Calculated properties

W4V5 [P-3m1, trigonal] / r2SCAN meta-GGA / density of states at the Fermi energy including spin-orbit interaction 1.00 per eV per atom / cohesive energy including spin-orbit coupling 6.01 eV atom⁻¹
Sr4AlBi4 [P42/nmc] / r2SCAN+rVV10 / density of states at the Fermi energy including spin-orbit interaction 0.37 per eV per atom
TaTi2Ge [P4/mmm, tetragonal] / r2SCAN meta-GGA / density of states at the Fermi energy including spin-orbit interaction 0.77 per eV per atom
BiGaIn4 [Immm, orthorhombic] / r2SCAN meta-GGA / density of states at the Fermi energy including spin-orbit interaction 0.46 per eV per atom
Hf2CuGe2 [C2/m] / r2SCAN meta-GGA / density of states at the Fermi energy including spin-orbit interaction 0.38 per eV per atom
Cs2PuI2Cl2 [I4/mmm] / r2SCAN+rVV10 / density of states at the Fermi energy including spin-orbit interaction 0.19 per eV per atom
Sn2Ni7GeAs2 [I4/mmm, tetragonal] / r2SCAN meta-GGA / density of states at the Fermi energy including spin-orbit interaction 0.30 per eV per atom
PtNi6Ca3C2 [R-3m, rhombohedral] / r2SCAN meta-GGA / density of states at the Fermi energy including spin-orbit interaction 0.29 per eV per atom / cohesive energy including spin-orbit coupling 4.81 eV atom⁻¹
AcS [Fm-3m, cubic] / r2SCAN+rVV10 / density of states at the Fermi energy including spin-orbit interaction 0.54 per eV per atom
TcPaSiH2 [Cmcm, orthorhombic] / r2SCAN meta-GGA / density of states at the Fermi energy including spin-orbit interaction 0.56 per eV per atom
AuFe2Hf3 [P4/mmm, tetragonal] / r2SCAN meta-GGA / density of states at the Fermi energy including spin-orbit interaction 0.57 per eV per atom
Ga2La2Te [R-3m, rhombohedral] / r2SCAN+rVV10 / density of states at the Fermi energy including spin-orbit interaction 0.26 per eV per atom
Ba2Zn4SnSi3 [P-4m2] / r2SCAN meta-GGA / density of states at the Fermi energy including spin-orbit interaction 0.15 per eV per atom
Sc5Sb2As [Pnma] / r2SCAN meta-GGA / density of states at the Fermi energy including spin-orbit interaction 0.72 per eV per atom
CuCoHf2 [P4/mmm, tetragonal] / r2SCAN meta-GGA / density of states at the Fermi energy including spin-orbit interaction 0.62 per eV per atom / cohesive energy including spin-orbit coupling 5.39 eV atom⁻¹
FeNb2Ta [I4/mmm, tetragonal] / r2SCAN meta-GGA / density of states at the Fermi energy including spin-orbit interaction 0.71 per eV per atom / cohesive energy including spin-orbit coupling 6.18 eV atom⁻¹